DFT results

Hf1 Na1 O6 Sb1 Sr1 (F-43m) | DFT-r2SCAN | bulk modulus 179 GPa
Cd2 Pm1 Sn1 (P4/mmm), (111) surface plane | DFT-r2SCAN | surface energy 0.90 J/m²
Ir1 O6 Y3 (R-3) | a search for hops corrected in HSE06 (with a learned potential, which alone relaxed some or all structures) (remark: here with no correction for the supercell's size) | HSE06 migration barrier of interstitial Cu along the lowest-energy path 1.943 eV
Cd4 S3 Te1 (Pmn21) | r²SCAN+rVV10 | D_calc 5.15 g/cm^3 | energy above the convex hull of competing phases 15 meV per atom | cohesive energy 2.83 eV atom⁻¹